At the r²SCAN ΔSCF level, a Ga atom (neighbours O at 1.81, 1.85, 1.85 and 1.86 Å; nearest metal Zn at 2.69 Å; 2.07 Å from the defect) at an O vacancy (charge +2; the missing O was bonded to 3 Ga and 1 Zn; nearest metals Ga at 2.1 Å, Zn at 2.3 Å, Ga at 2.4 Å, Ga at 2.4 Å and Ga at 3.1 Å) in InGaZnO4 in a low-density amorphous state at 5.53 g/cm³ (remark: not checked against measurements; a learned potential made the glass; without the cell's charged background, about 0.2 eV higher per unit of positive charge) shows a gallium 2p core-level binding energy minus its mean value in the film without defects of 0.56 eV. According to PBEsol ΔSCF on r²SCAN geometries, C on O's site next to F on O's site in β-Ga2O3 (space group C2/m) (charge +1, on the O site with 3 Ga at 1.84 to 1.94 Å, atom: Ga with 4 O at 1.93 to 2.24 Å, 1 C at 1.95 Å and 1 F at 2.26 Å, 2.0 Å from the defect) (remark: such values missed their lab check, which had only other elements) has a Ga 2p binding energy shift with respect to the corresponding site in the pristine bulk of 0.25 eV and a Ga 2p core-level binding energy shift relative to the average over Ga sites in the perfect crystal of 0.19 eV.